Task: estimate the PET-OMat-S (machine-learned potential) result for RuNiPtAl [F-43m].
Answer: elastic stiffness c11 145.5 GPa, elastic stiffness c12 215.8 GPa and elastic stiffness c44 50.08 GPa

Task: estimate the r2SCAN result for Ta$_{4}$CrFe$_{3}$ [P4/mmm].
Answer: D(E) averaged from about 0.4 eV below to about 0.4 eV above E$_{F}$ 0.715 states/eV per atom, degree of spin polarisation around E$_{F}$ 22.25 % and maximum site-projected spin moment 1.745 Bohr magnetons

Task: estimate the r2SCANh result for CS$_{14}$ [R$\bar{3}$m] (at 0.5 gigapascals).
Answer: computed minimum direct band gap 3.526 eV

Q: What does vdW-DF3-opt1 give for C$_{10}$Br$_{8}$N$_{2}$ [P2$_{1}$/c] (remark: doubtful: it includes the strain energy of another functional's geometry)?
A: The heat of formation is 0.3 eV atom⁻¹.

Q: What does HSE06 give for Pd$_{3}$Co$_{7}$ [C2/m]?
A: The net magnetization is 1.5 μB/atom.

Task: estimate the HSE06+D3 result for n-butane (C$_{4}$H$_{10}$) (at 4 gigapascals) (remark: doubtful).
Answer: harmonic average of the effective mass of holes over crystal directions 1.744 m_e

Task: estimate the PBEsol result for LaPtNiIn$_{2}$ [P4/nmm].
Answer: V/N 21 Å³/atom

Task: estimate the MACE-MPA-0 (machine-learned potential) result for Cd$_{3}$MnS$_{2}$Se$_{2}$ [R$\bar{3}$m].
Answer: V/N 21 Å³/atom

Task: estimate the PBEsol result for Ag$_{4}$Cu$_{3}$ [I4/mmm].
Answer: computed bandgap energy 0.0 eV

Q: What does revTPSS give for Cs$_{3}$Rb$_{2}$CuSbAs [R3m]?
A: The harmonic average of the effective mass of holes over crystal directions is 1.126 m_e.

Task: estimate the PET-OMat-S (machine-learned potential) result for Au$_{2}$Al$_{2}$C$_{3}$ [R3m] (at 1.5 gigapascals).
Answer: V/N 13 Å³/atom

Task: estimate the r2SCAN result for V$_{3}$WCo$_{4}$Ge$_{4}$ [Pm].
Answer: D(E) averaged from about 0.4 eV below to about 0.4 eV above E$_{F}$ 0.773 states/eV per atom

Q: What does LDA give for ScNbO4 [Cmmm] (+1.6% uniaxial strain along [100], other dimensions held)?
A: The CBM effective mass is 0.78 m_e.

Task: estimate the HSE06 result for orthorhombic CaZrO$_{3}$ (at 4 gigapascals).
Answer: computed bandgap energy 5.7 eV

Task: estimate the PET-OMat-S (machine-learned potential) result for Sr$_{3}$NiO [Pm$\bar{3}$m].
Answer: longitudinal sound velocity v$_{l}$ (polycrystalline) 3.267 km/s, polycrystalline shear wave velocity 1.367 km/s and Debye temperature (elastic) 154.1 K

Task: estimate the r2SCAN result for Pt2Cu7 [Immm].
Answer: V/N 12 Å³/atom

Task: estimate the TASK result for EuBr$_{3}$ [Cmcm].
Answer: maximum site-projected spin moment 6.159 Bohr magnetons

Task: estimate the HSE06 result for Ta$_{6}$FeP$_{2}$ [P$\bar{6}$2m] (remark: without LO-TO splitting).
Answer: highest-frequency Γ mode without LO–TO splitting 364 cm-1

Task: estimate the r2SCAN result for BaSrTl$_{2}$I$_{6}$ [R3].
Answer: strong-absorption onset (α = 10 μm⁻¹) 4.181 eV, reflectivity at 589 nm 12.10 %, refractive index at a wavelength of 589 nm 2.067, optical constant k at λ = 589 nm 0.000, refractive index at a wavelength of 193 nm 1.510 and optical constant k at λ = 193 nm 1.390

Task: estimate the HSE06+BSE result for hexagonal Y$_{2}$O$_{3}$ [P$\bar{3}$m1] (uniaxial [1$\bar{1}$00] strain of -1.2%).
Answer: BSE refractive index at 589 nm 2.163
In experiments on unstrained Y2O3 (cubic, Ia-3), the refractive index is 1.93 (at 589 nm).

Task: estimate the Stillinger-Weber (force field) result for CdHg$_{3}$S$_{4}$ [R3m] (uniaxial [1$\bar{1}$00] strain of +1.6%).
Answer: strain energy 1.531 meV per atom and uniaxial stress (tension positive) 1.232 GPa

Q: What does PET-OMat-S (machine-learned potential) give for Ag3AuZn [C2/c]?
A: The heat of formation is -0.1 eV atom⁻¹.

Task: estimate the HSE06 result for Fe2Pt3Pd7 [C2/m].
Answer: net magnetization 0.9 μB/atom

Task: estimate the PBEsol result for scheelite-type KTcO4 [I41/a] (-0.8% biaxial strain in the (001) plane).
Answer: computed minimum direct band gap 3.432 eV